First-principles data

Calculations on the Σ11 (77-1)/(-5-57)[1-10] asymmetric tilt grain boundary in fcc Al with RPBE (remark: not checked against measurements) yield a work of separation, W_sep of 1.29 J/m^2.

Calculations on Al on La's site next to interstitial H in hexagonal La2O3 (P-3m1) (in its lowest form at each charge) with HSE06 (remark: not checked against measurements) yield a trace of the relaxation volume tensor for q = +1, EF at the VBM of -0.7 Å3, a charge-state +1 relaxation volume, Fermi level pinned to the conduction band edge of 0.1 Å3, a change in formation energy per unit tensile biaxial strain in the (001) plane for charge state +1 with the Fermi level at the valence band maximum of 203 meV/%, a lowest slope of formation energy vs. tensile strain among defect orientations, uniaxial stress along [100], charge +1, Fermi level at the valence band maximum of -3 meV/% and a max. dE_f/dε over orientations (uniaxial stress ∥ [100], tensile ε > 0, q = +1, EF = E_VBM) of 55 meV/%.

Calculations on the loss of one H atom from adsorbed CH₃N(CH)CH₃ to the Cu(111) surface, leaving CH₃N(CH)CH₂* and H* with rev-vdW-DF2 (remark: not checked against measurements) yield a ΔEr (each adsorbed species calculated separately) of 0.49 eV.

Calculations on Mg and Si co-doped wurtzite Al₀.₇₅Sc₀.₂₅N (8.33% and 8.33% of cation sites, respectively) (stress-free, Al₂₈Sc₁₂Si₄Mg₄N₄₈ SQS supercell, one configuration) with r2SCAN+rVV10 yield a vL along c at constant D of 9.22 km s⁻¹.

With r2SCAN-D4//ωB97X-D3(BJ), we obtain for the gas-phase ligand exchange Cu(hfac)(vtms) + AlH3 → CuH(vtms) + AlH2(hfac) (hfac: hexafluoroacetylacetonate, vtms: vinyltrimethylsilane, SiC5H12) (remark: not checked against measurements) a ΔrH(298 K) of -58.8 kJ/mol.

With CCSD(T)//ωB97X-D3(BJ), we obtain for dissociative electron ionisation of an isolated SiFCl₂ molecule into SiFCl⁺, atomic chlorine and 2 outgoing electrons (remark: not checked against measurements) a thermodynamic threshold energy at 0 K of 12.81 eV.

With transition-state theory on r2SCAN+rVV10, we obtain for (cyclopentadienyl)tris(dimethylamido)hafnium adsorbed on a full inhibitor layer of pyrrole (bound by pyrrole + OH* → C4H4N* + H2O; 3.3 per nm²) on amorphous HfO2 with 6.7 OH per nm² (1.19 nm² cell, gas at 10 Pa) (remark: not checked against measurements; one patch of a glass that a learned potential made; with estimated vibrations) a log10 of the equilibrium fractional coverage by the intact molecule at 250 °C, ignoring reactions of -6.4.

With transition-state theory with Eckart tunneling on r2SCAN-D4//ωB97X-D3(BJ), we obtain for the gas-phase ligand exchange AlH(CH3)2 + SiH3N(CH3)2 → AlH(N(CH3)2)(CH3) + SiH3CH3 (remark: not checked against measurements; overstated, as the saddle lies below the reactants) a log10 k at 100 °C (high-pressure limit, k in cm³ molecule⁻¹ s⁻¹) of -17.3, a log10 k at 200 °C (high-pressure limit, k in cm³ molecule⁻¹ s⁻¹) of -17.1, a log10 k at 300 °C (high-pressure limit, k in cm³ molecule⁻¹ s⁻¹) of -16.9 and a log10 k at 400 °C (high-pressure limit, k in cm³ molecule⁻¹ s⁻¹) of -16.8.

With r2SCAN, we obtain for Sc/Ta co-doped tetragonal ZrO₂ (P42/nmc) with 6.25% Sc and 6.25% Ta on the cation sites (stress-free, Zr₂₈Sc₂Ta₂O₆₄ SQS supercell, one configuration) (remark: not checked against measurements) a direction-averaged optical permittivity of 5.08.

With r2SCAN+rVV10, we obtain for the reaction SiH3Cl(g) → SiH2Cl* + H* (dissociative adsorption) at the two atoms of one dimer (bare Ge and bare Ge) on clean Ge(001)-2x1 (slab model with a 2.56 nm² lateral cell) (remark: not checked against measurements) a reactant adsorption energy (negative if bound) of -0.37 eV and a product energy referenced to the separated reactants of -1.64 eV.

With HSE06 ΔSCF on r2SCAN+rVV10 geometries, we obtain for ZrO₂(001) (monoclinic, fluorinated, bridging F: 7.5 nm⁻²) (remark: its lab check passed, but had no case like this) an O 1s core-electron binding energy (CEBE) in the slab interior at ~5 Å depth, referred to vacuum and anchored to one measured line of 536.17 eV.

With LAK, we obtain for interstitial N in a TiN(001)/a-Al₂O₃/TiN(001) stack (distance to the outermost electrode plane 1.7 Å, interface 1, sheet density 8.6×10¹³ cm⁻²) (remark: one site in one model) a ΔN_Bader of the electrode due to the defect (positive for electrons gained) of -1.62 and a charge state of the N atom by Bader charge partitioning of -1.88 e.